Computed values

With HSE06 (relaxed in HSE06), we obtain for interstitial oxygen in amorphous indium gallium zinc oxide (In:Ga:Zn = 2:3:1) (at a site where it rests at charge 0 as a peroxide ion, with O bonded to Ga at 1.94 Å, In at 2.25 Å, Ga at 2.29 Å, and O bonded to In at 2.21 Å, In at 2.35 Å) (remark: a learned potential made the glass; not checked against measurements, and a related check on crystals missed; one site in one model; a lower form of another sort isn't counted) a transition level ε(-/2-) measured down from the CBM of 1.64 eV and a transition level ε(-/2-) measured from the VBM of 0.94 eV.
With HISS, we obtain for an O vacancy in amorphous In-Ga-Zn oxide (In:Ga:Zn = 10:1:1) (177-atom sample no. 5) (remark: a learned potential made the glass; not checked against measurements) an energy separation EC − ET for the +2/0 transition between the lowest-energy sites of the two charge states of -0.20 eV.
With HSE06 hybrid DFT, we obtain for O interstitial in amorphous Ga2O3 (at a site where it rests at charge 0 as a peroxide ion, with O bonded to Ga at 2.14 Å, Ga at 2.16 Å, and O bonded to Ga at 1.84 Å) (remark: a learned potential made the glass; not checked against measurements, and a related check on crystals missed; a single hole may be bound too weakly; one site in one model) a transition level ε(0/-) measured down from the CBM of 1.20 eV, a transition level ε(-/2-) measured down from the CBM of 2.20 eV, a transition level ε(0/-) measured from the VBM of 2.43 eV and a transition level ε(-/2-) measured from the VBM of 1.43 eV.
With HSE06 hybrid DFT, we obtain for an O-O dimer formed by self-trapped holes (peroxide, defect charge +2) in a-InGaZnO4 prepared at a cooling rate of 270 K/ps (on atoms within a few Å of an O site at the top of the valence band, originally bonded to Ga at 1.82 Å, Zn at 1.86 Å, In at 2.24 Å) (remark: a learned potential made the glass; not checked against measurements, and a related check on crystals missed; one site in one model) a transition level ε(2+/0) measured down from the CBM of 1.90 eV and a transition level ε(2+/0) measured from the VBM of 0.70 eV.
With HSE06 hybrid DFT, we obtain for hydrogen interstitial (H_i) in amorphous In-Ga oxide with In:Ga = 3:1 (180-atom sample no. 6) (remark: a learned potential made the glass; not checked against measurements; the RPA puts such levels lower in energy) an Ec − E(+1/-1) between the ground-state sites of the two charge states (q = -1: hydride only) of -1.00 eV and an energy separation EC − ET for the +1/-1 transition between the lowest-energy sites of the two charge states of -0.71 eV.
With HISS, we obtain for nitrogen substituting for oxygen in amorphous indium gallium zinc oxide (In:Ga:Zn = 3:2:1) (at an O site originally bonded to Zn at 2.01 Å, In at 2.04 Å, In at 2.10 Å) (remark: a learned potential made the glass; not checked against measurements, and a related check on crystals missed; a single hole may be bound too weakly; one site in one model) a transition level ε(+/0) measured down from the CBM of 1.14 eV, a transition level ε(0/-) measured down from the CBM of 1.30 eV, a transition level ε(+/0) measured from the VBM of 1.93 eV and a transition level ε(0/-) measured from the VBM of 1.77 eV.
Calculations on N on O's site in amorphous In-Zn oxide (In:Zn = 2:1) (at an O site originally bonded to In at 2.07 Å, In at 2.15 Å, In at 2.23 Å, In at 2.52 Å) with DD-PBE0 (remark: a learned potential made the glass; not checked against measurements, and a related check on crystals missed; one site in one model) yield a transition level ε(+/-) measured down from the CBM of 0.46 eV and a transition level ε(+/-) measured from the VBM of 2.17 eV.
Calculations on interstitial oxygen in amorphous indium gallium zinc oxide (In:Ga:Zn = 3:1:1) (at a site where it rests at charge 0 as a peroxide ion, with O bonded to In at 2.11 Å, In at 2.11 Å, and O bonded to Zn at 2.06 Å, In at 2.15 Å) with r2SCAN meta-GGA (remark: a learned potential made the glass; not checked against measurements, and a related check on crystals missed; a single hole may be bound too weakly; one site in one model; a lower form of another sort isn't counted) yield a transition level ε(0/-) measured down from the CBM of 0.46 eV, a transition level ε(-/2-) measured down from the CBM of 0.96 eV, a transition level ε(0/-) measured from the VBM of 0.74 eV and a transition level ε(-/2-) measured from the VBM of 0.24 eV.